Calculated properties

With RPBE//rev-vdW-DF2, we obtain for the reaction cyclo[CCCHCHCH]* → CHCHCHCC* on Ni/Si-terminated NiSi(111) (remark: not checked against measurements) an energy change of the surface reaction, each species adsorbed on its own of 0.99 eV. With r²SCAN+rVV10, we obtain for the etch step *NbCl3 + *Cl → NbCl4(g) (the Nb is an adatom, and takes Cl from the terrace) on Nb(110) with 3.3 Cl/nm² on the terrace (surface area of 1.23 nm² per cell) (remark: not checked against measurements) a ΔE to the adsorbed final state, prior to desorption of 0.19 eV. With r²SCAN+rVV10//rev-vdW-DF2, we obtain for the reaction PhEt* → cyclo[C(CH2CH2)CHCHCHCHCH]* + H* on Ru(10-15) (PhEt: ethylbenzene) (remark: not checked against measurements) an energy change of the surface reaction, each species adsorbed on its own of -0.39 eV. Calculations on the reaction SiH2(g) + H* → SiH3* (insertion in a surface bond) at a surface Si atom on H-covered Si0.5Ge0.5(001)-2×1, strained to the lattice of Si (−2.0%) (2.36 nm² cell) with HSE06-D3(BJ)//r²SCAN+rVV10 (remark: not checked against measurements; a structure isn't fully relaxed; one random arrangement of the alloy) yield a reaction energy from separated reactants to product of -3.05 eV. Calculations on Ti–F bond cleavage in adsorbed TiF, leaving Ti* and F*, on Al3Ti(110) with Al termination with r²SCAN+rVV10//rev-vdW-DF2 (remark: this method puts whole depositions too far uphill) yield an energy change of the surface reaction, each species adsorbed on its own of 0.92 eV. With optB88-vdW//rev-vdW-DF2, we obtain for the reaction TiCpNCl2* → TiCpCl2* + N* on N/Ti-terminated TiN(100) (remark: this method puts whole depositions too far uphill) an energy change of the surface reaction, each species adsorbed on its own of 1.63 eV. With RPBE//rev-vdW-DF2, we obtain for the reaction CH2CHCHCH2O* → CH2CHCHCHO* + H* on Rh(211) (remark: not checked against measurements) an energy change of the surface reaction, each species adsorbed on its own of -0.82 eV. With rev-vdW-DF2//r²SCAN+rVV10, we obtain for the reaction [C5H14NSi]* + InMe3 → Me* + [C5H14NSi]InMe2* (InMe3 = trimethylindium) at a full inhibitor layer of (dimethylamino)trimethylsilane (bound by SiMe3(NMe2) → SiC5H14N* + ½ H2; 2.0 per nm²) on clean (110) facet of Mo (A = 1.54 nm² per cell) (remark: not checked against measurements) a ΔE, separated reactants → adsorbed products of 0.30 eV. Calculations on the reaction Ge-O + H2O → Ge-OH + H-O of one molecule with one Ge-O bond in amorphous GeO2 (lowest found in a search over such bonds) with rev-vdW-DF2 on r²SCAN+rVV10 geometries (remark: the same calculation in r2SCAN+rVV10 missed its lab check on reaction energies; a learned potential made the glass) yield an energy of reaction from the separated gas molecule and glass, negative when energetically favored of -0.78 eV. Calculations on the reaction nPrCOOH → C4H7O2* + H* (by O-H scission, opening one of the surface's Si-N bonds; nPrCOOH = butanoic acid) on amorphous Si3N4 with 4.3 NH2 and 4.3 NH per nm² (1.16 nm² cell) with HSE06-D3(BJ)//r²SCAN+rVV10 (remark: not checked against measurements; its edge-sharing tetrahedra may be unusually reactive; one patch of a glass that a learned potential made; the slab has a lower form) yield a ΔE, separated reactants → adsorbed products of -1.12 eV. With rev-vdW-DF2//r²SCAN+rVV10, we obtain for the reaction OH* + benzotriazole → C6H4N3* + H2O on amorphous SiO2 with 4.1×10¹⁴ OH/cm² (A = 1.45 nm² per cell) (remark: not checked against measurements; one patch of a glass that a learned potential made; the slab has a lower form) a ΔE, separated reactants → adsorbed products of -0.42 eV, a ΔEr for non-interacting reactants going to non-interacting products of 0.13 eV and an energy of desorption of the volatile product of 0.55 eV. With r²SCAN+rVV10//rev-vdW-DF2, we obtain for the H-transfer step from adsorbed CH3NC(CH3)N to the Cu(111) surface, CH3NC(CH3)N* → CH3C(N)NCH2* + H* (remark: not checked against measurements) an energy change of the surface reaction, each species adsorbed on its own of 0.72 eV.